## clean a-InGaZnO4 slab, surface Ga atom (bonded to 3 O, and to N of the adsorbate; 1.9 Å below the adsorbate-free surface's top heavy atom) beside reacted ZrCp(NMe2)3 (split into C9H17N2Zr (on O and Zn) and C2H6N (on Ga)), coverage 0.86 per nm²
r²SCAN ΔSCF on r²SCAN+rVV10 geometries results
remark: its lab check passed, but had no case like this; one small patch, and a learned potential made the glass; other products may be lower
Ga 2p3/2 CLS relative to the substrate component: -0.22 eV
initial-state part of BE(Ga 2p3/2) − BE(substrate Ga 2p3/2): -0.25 eV
Ga 2p3/2 core-level shift from the substrate line (final-state part only): 0.03 eV

## GaN(10-10) with 1 ML of NH2 on Ga and 1 ML of H on N (1 ML = one per top-layer atom of that element), surface Ga atom (bonded to 4 N; 2.7 Å below the surface's top heavy atom; one of 6 alike)
r²SCAN ΔSCF on r²SCAN+rVV10 geometries results
remark: its lab check passed, but had no case like this
Ga 2p3/2 CLS relative to the substrate component: 0.22 eV
initial-state part of BE(Ga 2p3/2) − BE(substrate Ga 2p3/2): 0.07 eV
Ga 2p3/2 core-level shift from the substrate line (final-state part only): 0.15 eV